* AlInMgO4 in Imma, mercury dopant on an indium site (Hg(In)), on 1 of 4 sublattice sites: DFT-LDA computed widest gap near the Fermi level 1.424 eV, computed gap between filled and empty levels 0.000 eV
* HfGeZrTiO8 in P2: MACE-MPA-0 (machine-learned potential) elastic Debye temperature 411.4 K
* SrAl4, (100) film, about 11 Å thick: GGA-PBEsol lattice constant a 4.411 Å, lattice constant b 11.21 Å, mean distance to the nearest neighbour 2.782 Å, height between the outermost atoms 9.086 Å
* InScRbCsF6 in F-43m: GGA-PBE volume 20.7 Å³ per atom
* BaCa2Sb2 in P-3m1: DFT-LDA lattice constant a 5.092 Å, lattice constant c 8.139 Å
* ordered TiGa0.5Al0.5 in Pmmm, (110)-oriented surface, film thickness 6.9 Å: vdW-DF-cx density of states within about 0.2 eV of the Fermi level 1.146 states/eV per atom
* CdPbSSe in R3m, (11-20) surface, 4.1 Å film: HSE06@PBE ionization potential 5.60 eV
* NiFe5 in Cmmm: GGA-PBE lattice constant a 4.025 Å, lattice constant b 12.06 Å, lattice constant c 2.874 Å, density 8.044 g/cm³, mean distance to the nearest neighbour 2.464 Å, shortest distance between two atoms 2.459 Å
* ordered Na0.5Li0.5AgCl2 in Pmm2: GGA-PBEsol energy of formation -1.13 eV per atom
* NbTaO5 in Pmc2_1, neutral oxygen self-interstitial (O(i)), 28-atom host supercell, chemical potentials taken from the elemental phases: r2SCAN meta-GGA (remark: doubtful: it includes the strain energy of another functional's geometry) defect formation energy 1.35 eV
* Ba3B6Sn2O16 in P-1: GGA-PBEsol mean electron mass 0.71 electron masses
* ordered Cd0.5Mg0.5Te in P3m1, chlorine dopant on a tellurium site (Cl(Te)) (next to 1 Cd and 3 Mg), on 1 of 18 sublattice sites: GGA-PBE substitution energy 0.18 eV